Q: What does HSE06 on r²SCAN geometries give for a Ga atom (bonded to 4 O; 3.51 Å from the defect) at an O vacancy (charge 0; the missing O was bonded to 1 In, 1 Ga and 2 Zn; nearest metals Ga at 1.6 Å, Zn at 1.8 Å, In at 2.2 Å, Zn at 2.6 Å and Ga at 3.5 Å) in amorphous InGaZnO4 of low density (5.53 g/cm³) (remark: such values missed their lab check; a learned potential made the glass)?
A: The ⁷¹Ga quadrupolar coupling constant C_Q is -7.8 MHz.

Task: estimate the r²SCAN + transition-state theory with a kT/h prefactor result for an As dangling bond (backed by one As, one Ga and one In) near the interface of Al2O3 on As-terminated In0.5Ga0.5As(001) (1.4 Å into the In0.5Ga0.5As from interface 2, the lower As-terminated (001) face of In0.5Ga0.5As against Al2O3, total charge 0, reaction: As-H → bare As + H in a nearby bond) (remark: one path at one site in one model; the bonds that change differ from those named; the reactants have a lower arrangement; not checked against measurements).
Answer: log10(k$_{forward}$ [s⁻¹]), ZPE included, at 125 °C 6.9 and log10(k$_{forward}$ [s⁻¹]), ZPE included, at 400 °C 9.6

Q: What does B2GP-PLYP-D3(BJ)//ωB97X-D3(BJ) give for the gas-phase dissociative electron attachment e⁻ + Ru(CO)2(CNMe) → Ru(CO)(CNMe)⁻ + CO (CNMe: methyl isocyanide) (remark: not checked against measurements)?
A: The thermodynamic threshold (T = 0 K) is 0.79 eV.

Q: What does detailed balance with unit sticking on optB88-vdW//rev-vdW-DF2 give for HCl adsorbed on Mo/Si-terminated tetragonal MoSi2(110) (remark: the same calculation in rev-vdW-DF2 missed its lab check on binding energies; some starts fell apart, so it may be short-lived)?
A: The log10 k$_{des}$(200 °C) in s⁻¹ is 9.5, the log10 k$_{des}$(300 °C) in s⁻¹ is 10.3 and the log10 k$_{des}$(400 °C) in s⁻¹ is 10.9.

Task: estimate the r²SCAN+rVV10 result for a C atom (bonded to H, O and 2 C) of intact adsorbed iPrOH on bare Si(100), with buckled dimers (p(2×2)) (coverage 0.85 per nm²).
Answer: d_C-H 1.09 Å, d_C-O 1.50 Å, C-C bond distance 1.50 Å and vertical position with respect to the top non-H surface atom prior to adsorption 1.6 Å

Task: estimate the r²SCAN with semicore states result for an O atom (bonded to 4 In at 2.08 to 2.34 Å) in a-In$_{2}$O$_{3}$ (defect-free, quenched sample 4) (remark: such values missed their lab check; a learned potential made the glass).
Answer: ¹⁷O quadrupolar coupling constant C_Q 2.80 MHz

Task: estimate the DFT-r2SCAN result for a Ga atom (neighbours O at 1.84, 1.87 and 1.95 Å; nearest metal Zn at 2.94 Å; 1.9 Å from the defect) with the most spin in its sphere at an O vacancy (charge +1; the missing O was bonded to 3 Ga; nearest metals Ga at 1.8 Å, Ga at 1.9 Å, Ga at 2.1 Å, Zn at 2.7 Å and Ga at 3.6 Å) in amorphous In-Ga-Zn-O (In:Ga:Zn = 1:2:1) (remark: a learned potential made the glass; this form is never the stable one in HSE06).
Answer: s-orbital spin population in the atom's PAW sphere 0.139 electrons, on-site p spin magnetisation within the PAW radius 0.126 electrons and d-projected spin population within the atomic PAW sphere 0.006 electrons

Task: estimate the DFT-r2SCAN result for SiGe:Ga (F-43m, [Ga] = 1.5×10²¹ cm⁻³, 6.25% of the Ge sublattice) (ordered alloy, periodic array of neutral dopants, at the undoped r2SCAN lattice, no spin-orbit coupling) (remark: not checked against measurements).
Answer: rigid-band E$_{V}$ − E$_{F}$ of the undoped host at the same hole density 0.451 eV and density of states at the Fermi energy for a rigid-band model of the pristine host with equal hole density 5.5e+21 per eV per cm³

Q: What does RPBE//rev-vdW-DF2 give for the decomposition of surface-bound C$_{2}$H$_{6}$ to surface-bound C$_{2}$H$_{5}$ and hydrogen adatom on Mo(110)?
A: The saddle-point energy with respect to the gaseous reactant is 1.13 eV.

Q: What does CCSD(T)//ωB97X-D3(BJ) give for dissociative electron ionisation of isolated GaCl$_{3}$(AsH$_{3}$) (products: GaCl$_{3}$, AsH$_{3}$⁺, 2 e⁻) (remark: not checked against measurements)?
A: The thermodynamic threshold (T = 0 K) is 10.22 eV.

Task: estimate the r²SCAN+rVV10 result for the reaction RuCpEt(CO)2 → Ru(C5H5)Et(CO)* + CO* (RuCpEt(CO)2 = dicarbonyl(cyclopentadienyl)(ethyl)ruthenium) at a full inhibitor layer of butanethiol (bound by BuSH → C4H9S* + ½ H2; 5.7 per nm²), less one molecule per cell, on clean (0001) surface of ruthenium (1.57 nm² cell) (remark: not checked against measurements; the inhibitors move aside, over an unknown barrier).
Answer: ΔE, separated reactants → adsorbed products -0.68 eV

Q: What does B2GP-PLYP-D3(BJ)//ωB97X-D3(BJ) give for gaseous P(SH)3 (name: tris(sulfanyl)phosphine) (remark: not checked against measurements)?
A: The ionization energy without geometry relaxation is 8.70 eV, the IE_ad is 8.35 eV, the adiabatic electron affinity (AEA) with the anion as a loose complex of fragments is 1.22 eV and the VDE of the anionic complex of weakly interacting fragments is 1.94 eV.

Task: estimate the B2GP-PLYP-D3(BJ)//ωB97X-D3(BJ) result for the gas-phase dissociative electron attachment e⁻ + MgCl(OEt) → Mg(OEt)⁻ + Cl (remark: not checked against measurements).
Answer: thermodynamic threshold (T = 0 K) 3.60 eV

Task: estimate the a collision-limit estimate on r²SCAN-D4//PBE0-D3(BJ) result for the gas-phase reaction Os(CO)4 → Os(CO)3 + CO (remark: not checked against measurements).
Answer: log10 of an upper bound on the high-pressure rate constant in s⁻¹ at 200 °C -4.5, log10 of an upper bound on the high-pressure rate constant in s⁻¹ at 300 °C -0.5 and log10 of an upper bound on the high-pressure rate constant in s⁻¹ at 400 °C 2.3

Task: estimate the ωB97X-D3(BJ) result for gaseous [(InH3)2]⁺ (doublet, in loosely held pieces, cation of: indium trihydride dimer).
Answer: minimum Hirshfeld atomic charge q(In) 0.61 e, max. Hirshfeld charge on one In atom 0.63 e, minimum Hirshfeld atomic charge q(H) -0.14 e, max. Hirshfeld charge on one H atom 0.06 e, lowest Hirshfeld spin population among the indium atoms 0.06 and maximum Hirshfeld net spin (α − β) at any one indium centre 0.69

Q: What does ωB97M-V give for the gas-phase reaction SiH2I2 → SiHI + HI?
A: The imaginary frequency of the transition state (absolute value) is 338 cm⁻¹, the Si···H separation in the TS structure for the bond undergoing scission is 1.745 Å, the Si···I separation in the TS structure for the bond undergoing scission is 3.004 Å and the r‡(I···H), forming is 1.782 Å.

Task: estimate the ωB97M-V/C-PCM//B3LYP-D4 result for Ge-Si bond oxidation in an aqueous medium with HO$_{2}$⁻ as the oxidant (SiGe represented by a Ge(SiH$_{3}$)$_{2}$F-SiH$_{3}$ cluster) (3 further explicit waters, etchant at 1 mol/L, multistep oxidation) (remark: this method missed its lab check; no saddle was found, so a constrained structure stands in for it).
Answer: activation free energy from the separated reactants to the first transition state (Si–O bond formation) at 25 °C 15.9 kJ mol⁻¹

Task: estimate the rev-vdW-DF2//r²SCAN+rVV10 result for the reaction Ge-H* + SiH3Me → Ge-SiH2Me* + H2 (SiH3Me = methylsilane) on Ge(100) (2×1) reconstructed surface with every dimer atom capped by one H (1.28 nm² cell) (remark: not checked against measurements; other bonds change too).
Answer: ΔE, separated reactants → adsorbed products -0.43 eV, reaction energy from the separated reactants to the separated products -0.38 eV and desorption energy E$_{des}$ of the gas-phase product 0.04 eV

Task: estimate the rev-vdW-DF2 result for the (0001) surface of TaSi2 (P6422) (remark: not checked against measurements).
Answer: surface formation energy 2.56 J/m2

Q: What does DFT (LDA) give for ZrO$_{2}$ in the tetragonal P42/nmc structure with Sr replacing 3.12% of the cations, charge-balanced by vacancies on 1.56% of the O sites (clamped to the polar phase's (001) plane at +1% biaxial strain, in its own lowest orientation, one quasi-random Zr31SrO63 cell) (remark: not checked against measurements; the tetragonal cell is distorted, and is tetragonal only on average)?
A: The shortest edge length of the pseudo-cubic unit cell is 5.025 Å, the intermediate pseudocubic lattice constant is 5.071 Å and the longest edge of the pseudocubic cell is 5.275 Å.

Q: What does ωB97X-D3(BJ) give for gaseous SiMeCl (name: chloro(methyl)silicon)?
A: The ZPE is 1.013 eV, the ω$_{min}$ (harmonic) is 96 cm⁻¹ and the highest normal-mode frequency (harmonic) is 3143 cm⁻¹.

Q: What does PBE0-D3(BJ)//ωB97X-D3(BJ) give for the O⁻ + RuO$_{2}$F⁺ ion-pair channel of gas-phase RuO$_{3}$F under electron impact (remark: not checked against measurements; the double hybrid and the other functionals disagree; a ground state's spin is unsure)?
A: The thermodynamic threshold (T = 0 K) is 12.63 eV.

Q: What does HSE06-D3(BJ)//r²SCAN+rVV10 give for the reaction Cl* + H* → HCl(g) (recombinative desorption) at neighbouring atoms of two dimers in one row (Ge-Cl and Ge-H) on otherwise clean Si(001)-2×1 (2.36 nm² cell) (remark: not checked against measurements; a state with two lone dangling bonds may have a lower, spin-polarized form)?
A: The reaction energy with products at infinite separation is 1.77 eV, the ΔE(ads. products), pre-desorption reaction energy is 1.34 eV and the desorption energy E$_{des}$ (gaseous product) is 0.42 eV.

Task: estimate the r²SCAN+rVV10 result for scandium and niobium co-doped ZrO$_{2}$, monoclinic P21/c polymorph, 12.5% and 12.5% of cation sites respectively (stress-free, one quasi-random Zr24Sc4Nb4O64 cell).
Answer: lattice angle β 99.1 ° and crystal volume per cation-sublattice site 34.42 Å³